[r²SCAN] TaNbSb in P4/nmm: enthalpy of formation = -0.2 eV per atom